Computed values

HISS predicts that an O vacancy with added Cl near the interface of amorphous SiO2 on amorphous InGaZnO4 (model 2) (6.6 Å into the amorphous InGaZnO4 from interface 1) (remark: one site in one model; shallow levels aren't counted) has a q for E_VBM ≤ EF ≤ E_CBM in a-InGaZnO4 of 1 e.

DFT-HSE06 predicts that V_O with added F near the a-Al2O3/a-InGaZnO4 interface (1.6 Å into the amorphous InGaZnO4 from interface 2) (remark: one site in one model; shallow levels aren't counted) has a q for E_VBM ≤ EF ≤ E_CBM in a-InGaZnO4 of 1 e.

DFT-r2SCAN gives substitutional silicon (Si_Ga) near the interface in an amorphous HfO2-on-InGaZnO4 stack, both layers amorphous (2.8 Å into the amorphous InGaZnO4 from interface 1) (remark: one site in one model; shallow levels aren't counted) a q for E_VBM ≤ EF ≤ E_CBM in a-InGaZnO4 of 1 e.